First-principles data

| Formula | System | Theory | Remark | Reaction energy per molecule (from the uncoated surface and the gas, negative if favourable) [eV] |
|---|---|---|---|---|
| bare Al(111) | ordered monolayer of the thiol C12H10S (R-SH → RS* + ½ H2, R = biphenyl-4-yl), 4.15 molecules per nm², 2 per cell | optB88-vdW on rev-vdW-DF2 geometries | not checked against measurements; a thicker slab binds a little more weakly | -2.06 |